Computed values

formula & system & method & shortest distance from the molecule's C to the surface's Mo [Å] & shortest distance from the molecule's O to the surface's Mo [Å] & elongation of the molecule's most stretched Mo-C bond on adsorption [%] & net Bader charge of the adsorbed molecule [e] \\
\hline
(2×1)-O/Mo(110) with 1/2 ML of O at 3-fold sites & Mo(CO)6 adsorbed, 1.12 nm² supercell & r2SCAN+rVV10 & 1.99 & 2.22 & 15 & -0.84 \\